Computed values

| Formula | Symmetry | System | Theory | Remark | Result | measured |
|---|---|---|---|---|---|---|
| orthorhombic Sc3In5 | Cmmm | point defect Al_In (site 3 of 3), substitution level 1/20 | optPBE-vdW | - | density of states within about 0.4 eV of the Fermi energy 0.652 states/eV per atom | - |
| L12 NbRu3 | - | point defect Ni_Ru, substitution level 1/24 | DFT-HSE06 | - | density of states within about 0.4 eV of the Fermi energy 0.805 states/eV per atom | - |
| tetragonal MgZr2As2 | P4/mbm | point defect W_Zr, substitution level 1/12 | DFT (LDA) | - | density of states within about 0.4 eV of the Fermi energy 0.594 states/eV per atom | - |
| WAlO4 | Cmmm | - | vdW-DF-C09 | - | density of states within about 0.4 eV of the Fermi energy 0.197 states/eV per atom | - |
| A15 Mo3Ir | - | point defect Pt_Ir, substitution level 1/8 | r²SCAN+SOC | - | density of states within about 0.4 eV of the Fermi energy 1.032 states/eV per atom | - |
| NbGe2 | P3212 | Cd substituting for Ge, 1 in 18 | DFT-PBEsol | - | density of states within about 0.4 eV of the Fermi energy 0.347 states/eV per atom | - |
| Y5Rh2Sn | Fmmm | neutral Y vacancy (site 2 of 3), 32-atom cell | DFT-PBEsol | - | density of states within about 0.4 eV of the Fermi energy 0.901 states/eV per atom | - |
| orthorhombic Sr2AuZn3 | Fmmm | neutral point defect Sr_i, 36-atom supercell | HISS | - | density of states within about 0.4 eV of the Fermi energy 0.512 states/eV per atom | - |
| rhombohedral BaSrZn2 | R3m | - | optPBE-vdW | - | density of states within about 0.4 eV of the Fermi energy 0.999 states/eV per atom | - |
| Ag4Cu | P4/mmm | Mg substituting for Ag (site 5 of 5), 6.25% Mg | DFT-PBEsol | doubtful: differences from other cells or methods may come from unequal k-meshes, smearings or other settings | density of states within about 0.4 eV of the Fermi energy 0.273 states/eV per atom | - |
| tetragonal Sr2Zn3Ga4Ge | P-4m2 | neutral point defect O_i, 30-atom supercell | DFT-r2SCAN | - | density of states within about 0.4 eV of the Fermi energy 0.287 states/eV per atom | - |
| Mg9InSn2 | P4/mmm | neutral In-on-Sn antisite, 24-atom cell | DFT-HSE06 | doubtful | density of states within about 0.4 eV of the Fermi energy 0.315 states/eV per atom | - |
| tetragonal U4Te3O4 | I4/mmm | point defect N_O, with 25% nitrogen | DFT-r2SCAN | doubtful: the cell isn't fully relaxed | density of states within about 0.4 eV of the Fermi energy 0.860 states/eV per atom; spin polarisation near the Fermi level 99.59 %; M_tot per cell 9 μ_B; maximum local spin moment 2.457 μ_B | - |
| epsilon-TiO | - | point defect Cr_Ti (3-fold site), substitution level 1/18 | DFT-PBEsol | - | density of states within about 0.4 eV of the Fermi energy 0.297 states/eV per atom; spin polarisation near the Fermi level 25.20 %; M_tot per cell 2.285 μ_B | - |
| Nb3B2 | P4/mbm | Cu substituting for Nb (12-fold site), 1 in 18 | DFT-PBEsol | - | density of states within about 0.4 eV of the Fermi energy 0.347 states/eV per atom | - |
| rhombohedral ZrTi6Sn2Si2 | R3m | - | revTPSS | - | density of states within about 0.4 eV of the Fermi energy 1.006 states/eV per atom | - |
| hexagonal Mo3RuN4 | P-6m2 | - | DFT (LDA) | - | density of states within about 0.4 eV of the Fermi energy 0.545 states/eV per atom | - |
| tetragonal HfNiSi2 | P4/nmm | - | SG4 | - | density of states within about 0.4 eV of the Fermi energy 0.594 states/eV per atom | - |
| L12 Ni3Fe | Pm-3m | - | PBEsol+SOC | - | density of states within about 0.4 eV of the Fermi energy 0.892 states/eV per atom; maximum local spin moment 2.833 μ_B; largest magnitude of the atomic orbital moment μ_L 0.055 μ_B | ordered moment = 3 μB (for Fe, ordered alloy, approximate value, neutron scattering) |
| tetragonal Nb2Ni9Cu | P4/mmm | - | DFT (LDA) | - | density of states within about 0.4 eV of the Fermi energy 0.682 states/eV per atom | - |
| hexagonal TaMoSi | P-62m | point defect As_Si (6-fold site), substitution level 1/9 | optB88-vdW | - | density of states within about 0.4 eV of the Fermi energy 0.341 states/eV per atom | - |
| monoclinic Ge6Si5C | Pm | point defect As_Si (site 2 of 5), substitution level 1/10 | DFT-PBEsol | - | density of states within about 0.4 eV of the Fermi energy 0.145 states/eV per atom | - |
| PdPt2Sb2 | R-3m | In substituting for Sb, 1 in 14 | r²SCAN+SOC | - | density of states within about 0.4 eV of the Fermi energy 0.393 states/eV per atom | - |
| rhombohedral Mg3Y2Cu | R-3m | point defect Ag_Cu, substitution level 1/4 | DFT-HSE06 | - | density of states within about 0.4 eV of the Fermi energy 0.666 states/eV per atom | - |